DFT results

Li3MgPd2Si2 (R3m) by r2SCAN, from the optical spectrum => plasma frequency of the conduction electrons 7.03 eV
nickel monotelluride (F-43m) by r2SCAN+rVV10, from the optical spectrum => plasma frequency of the conduction electrons 6.71 eV
germanium monophosphide (Fm-3m), wavelength: 800, thickness: 10 by PBEsol, from the optical spectrum => plasma frequency of the conduction electrons 10.19 eV
GeMg2Ru2 (I4/mmm) by r2SCAN, from the optical spectrum => plasma frequency of the conduction electrons 4.49 eV
MgPt4Al4 (R-3m), wavelength: 633, thickness: 10 by PBE, from the optical spectrum => plasma frequency of the conduction electrons 5.46 eV
rock-salt ScSb (Fm-3m), wavelength: 633, thickness: 10 by r2SCAN+rVV10, from the optical spectrum => plasma frequency of the conduction electrons 2.72 eV
HgILi (Cmcm) by r2SCAN+rVV10, from the optical spectrum => plasma frequency of the conduction electrons 2.28 eV
Ac2Se3SnTe4 (Ama2), wavelength: 633, thickness: 10 by r2SCAN+rVV10, from the optical spectrum => plasma frequency of the conduction electrons 5.41 eV
BK2Pt2 (I4cm) by r2SCAN, from the optical spectrum => plasma frequency of the conduction electrons 3.04 eV
YPt2B (P6222) by r2SCAN, from the optical spectrum => plasma frequency of the conduction electrons 1.64 eV
Hf5Te4 (I4/m) by r2SCAN+rVV10, from the optical spectrum => plasma frequency of the conduction electrons 2.74 eV
Mg4PSr (Cmcm) by r2SCAN, from the optical spectrum => plasma frequency of the conduction electrons 4.13 eV
ZnC2 (P-3m1), wavelength: 633, thickness: 10 by r2SCAN, from the optical spectrum => plasma frequency of the conduction electrons 4.84 eV
MgSnY2 (Fm-3m), wavelength: 633, thickness: 10 by PBEsol, from the optical spectrum => plasma frequency of the conduction electrons 3.67 eV
SrYS2 (P63/mmc) by r2SCAN, from the optical spectrum => plasma frequency of the conduction electrons 2.57 eV
1T-RhTe2 (P-3m1) by r2SCAN+rVV10, from the optical spectrum => plasma frequency of the conduction electrons 5.32 eV